Computed values

Q: What does r2SCAN+rVV10 give for cation-anion co-doped bulk Al0.75Sc0.25N in the graphite-like hexagonal phase (sheets held planar, Ca replacing 4.17% of cations and O replacing 4.17% of anions) (stress-free, one quasi-random Al34Sc12Ca2N46O2 cell) (remark: not checked against measurements)?
A: The lattice constant a is 3.409 Å and the lattice constant c is 4.317 Å.

Task: estimate the ωB97M-V/SMD//B3LYP-D4 result for the second transition state in the aqueous cleavage of the Hf-N bond of HfF3-NHHf(OH)3 (a cluster model of the oxidised surface of a nitride of Hf) by H2O2 (keeping its O-O bond) (3 further explicit waters, etchant at 1 mol/L, a path on which the metal first binds the new group; at this point: H transfer).
Answer: Hf-N Wiberg bond order (bond to the leaving group) 0.43, intrinsic atomic orbital charge on the central Hf 1.85 e and intrinsic atomic orbital charge on the leaving N -0.98 e

Q: What does PBEsol ΔSCF on r2SCAN+rVV10 geometries give for an F atom (bonded to W; one of 5 alike) of intact adsorbed WF6 on β-Si3N4(0001) with 6.0 OH and 6.0 NH per nm² (coverage 0.67 per nm²) (remark: its lab check passed, but had no case like this; the surface is metastable, as it has a lower form; a bond of the surface opens; less sure, as electrons probably drifted into a level that the hole pulls down)?
A: The core-level F 1s binding energy (from the vacuum level of the adsorbate-free surface, calibrated to one measured line) is 690.73 eV.

Q: What does r2SCAN on HSE06 geometries give for Zr on Si's site next to interstitial O in alpha-quartz SiO2 (P3221) (charge +1, spin 1/2, about C1 symmetry)?
A: The net spin on all the O atoms is 1.00 electrons, the net spin on all the Si atoms is 0.00 electrons and the net spin on all the Zr atoms is -0.01 electrons.

Q: What does r2SCAN on HSE06 geometries give for an aluminum-vacancy complex (VC–AlC) in diamond (C) (charge 0, spin 1/2, about Cs symmetry, nucleus: C with 3 C at 1.51 to 1.52 Å and 1 Al at 2.06 Å, with the most spin) (remark: in a test radical the isotropic part was over 25% off the all-electron value)?
A: The isotropic ¹³C hyperfine coupling a is 104 MHz and the axial ¹³C hyperfine coupling b (A∥ = a + 2b) is 31.3 MHz.

Q: What does HISS give for an H interstitial near the interface of pseudomorphic Al0.25Ga0.75As with GaAs(001) (7.0 Å into the GaAs from interface 2, bonded to 1 As + 1 Ga at charge +1, bonded to 1 Ga at charge -1, Fermi level at the VBM of GaAs, against H2 molecules) (remark: one site in one model; not checked against measurements)?
A: The formation energy (charge +1) is 0.65 eV and the formation energy (charge 0) is 2.08 eV.

Task: estimate the HSE06 ΔSCF on r2SCAN+rVV10 geometries result for a surface Zn atom (bonded to 4 O; 1.3 Å below the adsorbate-free surface's top heavy atom; one of 2 alike) beside the adsorbed product of the step O-H* + InCp → O-In* + CpH on hydroxylated wurtzite ZnO(0001) with a bridging OH density of 5.6 × 10¹⁴ cm⁻² (coverage 0.92 per nm²) (remark: its lab check passed, but had no case like this; the slab has an unscreened polarization field; the slab's own field lowers the top's lines by roughly 0.2 eV against the substrate's; its calibration, in a metal, may not carry over; the product may have lower forms).
Answer: core-level Zn 2p3/2 binding energy (from the vacuum level of the adsorbate-free surface, calibrated to one measured line) 1024.46 eV

Q: What does r2SCAN ΔSCF on r2SCAN+rVV10 geometries give for a surface Al atom (bonded to F and 3 N; 1.7 Å below the adsorbate-free surface's top heavy atom; one of 2 alike) beside reacted GaMe3 (split into C2H6Ga (on Al and F) and CH3 (on Al)) on AlN(0001), with three F for every four top Al atoms (coverage 1.00 per nm²) (remark: its lab check passed, but had no case like this; the slab has an unscreened polarization field; the slab's own field lowers the top's lines by roughly 0.55 eV against the substrate's; other products may be lower)?
A: The core-level Al 2p3/2 binding-energy shift (relative to the substrate's own line) is -0.52 eV and the initial-state part of the Al 2p3/2 shift (relative to the substrate's own line) is -0.94 eV.

Task: estimate the r2SCAN+rVV10 result for the reaction HI(g) → I(surface) + 1/2 H2(g) on initially bare Al(100), after adsorbing 12.6 I per nm² (1.27 nm² cell) (remark: this method missed its lab check; a lower structure may exist; a rebuilt layer, which a real surface needn't reach).
Answer: mean reaction energy (from zero up to this coverage) -1.25 eV

Task: estimate the DFT-r2SCAN result for N_O near the a-SiO2/a-InGaZnO4 interface (3.0 Å into the amorphous InGaZnO4 from interface 1, at a site bonded to 1 Ga + 1 In + 2 Zn, Fermi level at the VBM of amorphous InGaZnO4, against N2 molecules and O2 molecules) (remark: one site in one model; includes a wider rearrangement of the stack; not converged with the cell's size; an unsure charge correction; not checked against measurements).
Answer: formation energy (charge +5) -2.54 eV and formation energy (charge +4) -0.22 eV

Task: estimate the r2SCAN on HSE06 geometries result for interstitial Ir in α-Al2O3 (R-3c) (charge 0, spin 1/2, about C1 symmetry, nucleus: Ir with 5 O at 2.01 to 2.48 Å and 1 Al at 2.18 Å, part of the defect and with the most spin) (remark: transition-metal guests' couplings missed their lab check; this charge is never the stable one; the orbital term is left out, and may be large; the isotropic part lacks core polarization; in a test radical the isotropic part was over 25% off the all-electron value).
Answer: axial ¹⁹³Ir hyperfine coupling b (A∥ = a + 2b) -22.5 MHz

Q: What does PBEsol ΔSCF on r2SCAN+rVV10 geometries give for an O atom (in C8H10O2Ru; bonded to C; the lower in binding energy of 2 such) of the adsorbed product of the step Ru(dmbd)(CO)3 → Ru(dmbd)(CO)2* + CO* (dmbd = 2,3-dimethylbutadiene) on Pt(111), with a quarter layer of O in fcc hollows (2×2) (coverage 0.94 per nm²) (remark: its lab check passed, but had no case like this; the program warned about the relaxation's electronic state; the product may have lower forms)?
A: The core-level O 1s binding energy (from the Fermi level, calibrated to one measured line) is 531.09 eV.